Calculated properties

XeC2O4F2 (C2/m), at 1.5 GPa; rVV10 (remark: without LO-TO splitting); highest zone-center phonon 2283 cm-1
Ir$_6$Ge$_2$Si (P$\bar{6}$2m, hexagonal); r²SCAN (remark: without LO-TO splitting); highest zone-center phonon 341 cm-1
TaNiAgAl (F$\bar{4}$3m, cubic); EAM (force field) (remark: without LO-TO splitting); highest zone-center phonon 244 cm-1
TeAsI (C2/m, monoclinic); rev-vdW-DF2 (remark: without LO-TO splitting); highest zone-center phonon 207 cm-1
CdGeBr$_4$ (C2/m, monoclinic); r2SCAN+rVV10 (remark: without LO-TO splitting); highest zone-center phonon 186 cm-1
Y$_2$Co$_4$In$_3$ (P$\bar{3}$m1, trigonal); PET-OMat-S (machine-learned potential) (remark: without LO-TO splitting); highest zone-center phonon 203 cm-1
Hf$_2$Zr$_2$O (P4/mmm, tetragonal); GGA-PBEsol (remark: without LO-TO splitting); highest zone-center phonon 477 cm-1
HfIrNi (Cmcm, orthorhombic); SevenNet-0 (machine-learned potential) (remark: without LO-TO splitting); highest zone-center phonon 228 cm-1
CaMgZn$_2$Al$_2$ (P$\bar{3}$m1, trigonal); SevenNet-0 (machine-learned potential) (remark: without LO-TO splitting); highest zone-center phonon 250 cm-1
SnV2Te4 (C2/m); PET-OMat-S (machine-learned potential) (remark: without LO-TO splitting); highest zone-center phonon 281 cm-1
NbMoO5 (Pmma); PET-MAD-S 1.6 (machine-learned potential) (remark: without LO-TO splitting); highest zone-center phonon 767 cm-1
Zn$_2$MgSi$_2$O$_7$ (P$\bar{4}$2$_1$m, tetragonal); SevenNet-0 (machine-learned potential) (remark: without LO-TO splitting); highest zone-center phonon 1040 cm-1